Computed values

La2CuAl (space group #25) by PET-OMat-S (machine-learned potential) -> formation energy -0.2 eV per atom
PtAuAl2 (space group #225) by vdW-DF-cx -> formation energy -0.6 eV per atom
Mn2CoRu3Sn2 (space group #69) by AM05 (remark: doubtful: it includes the strain energy of another functional's geometry) -> formation energy 0.0 eV per atom
MgV2Rh3 (space group #123) by rSCAN (remark: doubtful: it includes the strain energy of another functional's geometry) -> formation energy -0.5 eV per atom
Ca4SbAs (space group P4/mmm) by r2SCAN -> formation energy -1.0 eV per atom
Cs2Pd2CoS4 (space group #69) by r2SCAN -> formation energy -0.9 eV per atom
GaAl2BAs4 (space group #156) by HSE06 (remark: doubtful: it includes the strain energy of another functional's geometry) -> formation energy -0.3 eV per atom
Ce2Fe3CoP4 (space group #21) by MACE-MPA-0 (machine-learned potential) -> formation energy -1.0 eV per atom
TaNb2As5 (space group #36) by r2SCAN -> formation energy -0.3 eV per atom
BiAlS3 (space group #11) by LDA -> formation energy -0.8 eV per atom
CdHgS2 (space group #26) by HSE06 -> formation energy -0.5 eV per atom
Ni2ZrGe2 (space group I4/mmm) by MACE-MPA-0 (machine-learned potential) -> formation energy -0.6 eV per atom